Simulation summary

| Crystal | Symmetry | System | expt. | Functional | Remark | Result |
|---|---|---|---|---|---|---|
| Ga2AlP3 | P3m1 | neutral Ga-on-P antisite (site 1 of 6), 36-atom cell | - | PBE0 | doubtful: the moment doesn't fit the electron count, so bands are partly filled on this k-mesh | calculated largest gap near E_F 0.495 eV; calculated HOMO-LUMO gap 0.000 eV; total spin moment per cell 1 μ_B; maximum local spin moment 0.160 μ_B |
| chalcopyrite zinc tin phosphide | - | - | band gap 1.66 eV | M06-2X | - | calculated largest gap near E_F 3.982 eV; calculated HOMO-LUMO gap 3.982 eV |
| CaRuO4 | I41/amd | Na substituting for Ca, 1 in 6 | - | r2SCAN meta-GGA | - | calculated largest gap near E_F 0.953 eV; calculated HOMO-LUMO gap 0.000 eV |
| InGaP2 | P-4m2 | silicon dopant on a gallium site (Si_Ga) (site 3 of 3), 1 in every 8 substituted | undoped Ga0.5In0.5P (alloy, F-43m): band gap 1.9 eV (298 K, direct, random alloy (disordered Ga/In)) | HSE06 hybrid DFT | - | calculated largest gap near E_F 1.330 eV; calculated HOMO-LUMO gap 0.000 eV |
| K2HgGeSe4 | I-42m | - | - | r2SCAN+D3(BJ)+SOC | - | calculated largest gap near E_F 1.739 eV; calculated HOMO-LUMO gap 1.739 eV |
| RbKTl2Cl4 | P2/m | neutral potassium-on-rubidium antisite, calculated in a cell of 32 atoms | - | vdW-DF3-opt2 | - | calculated largest gap near E_F 3.461 eV; calculated HOMO-LUMO gap 3.461 eV |
| InAl4P2As3 | Imm2 | magnesium dopant on an aluminum site (Mg_Al) (site 1 of 4), 1 in every 12 substituted | - | r2SCAN meta-GGA | - | calculated largest gap near E_F 1.611 eV; calculated HOMO-LUMO gap 0.000 eV |
| stannite-type CZTS | - | hafnium dopant on a tin site (Hf_Sn), 1 in every 4 substituted | - | r2SCAN+SOC | - | calculated largest gap near E_F 0.612 eV; calculated HOMO-LUMO gap 0.612 eV |
| Ge11Si | Pm | - | - | AK13 | - | calculated largest gap near E_F 0.856 eV; calculated HOMO-LUMO gap 0.856 eV |
| Pb2SnS2Se | P1 | neutral Sn interstitial, 36-atom cell | - | SCAN | - | calculated largest gap near E_F 0.398 eV; calculated HOMO-LUMO gap 0.398 eV |
| KHfO3 | C2/m | neutral potassium monovacancy (V_K), 40-atom supercell | - | HISS | - | calculated largest gap near E_F 4.886 eV; calculated HOMO-LUMO gap 0.127 eV; total spin moment per cell 1 μ_B; maximum local spin moment 0.202 μ_B |
| GaSBr | Pmn21 | - | - | HSE06+D3 | - | calculated largest gap near E_F 3.392 eV; calculated HOMO-LUMO gap 3.392 eV |
| LiCNS | Pnma | tellurium dopant on a sulfur site (Te_S), 1 in every 16 substituted | - | HSE03+SOC | - | calculated largest gap near E_F 3.982 eV; calculated HOMO-LUMO gap 3.982 eV |
| MgSc2VO6 | P1 | neutral oxygen monovacancy (v_O) (site 1 of 6), 30-atom supercell | - | PBEsol0 | - | calculated largest gap near E_F 2.849 eV; calculated HOMO-LUMO gap 2.849 eV; total spin moment per cell 5 μ_B; maximum local spin moment 1.599 μ_B |
| ZrOTe | P4/nmm | - | - | DFT (PBEsol) | - | calculated largest gap near E_F 0.519 eV; calculated HOMO-LUMO gap 0.519 eV |
| KAsSe2 | Cc | S substituting for Se (site 2 of 4), 1 in 16 | - | DFT (PBEsol) | - | calculated largest gap near E_F 1.497 eV; calculated HOMO-LUMO gap 1.497 eV |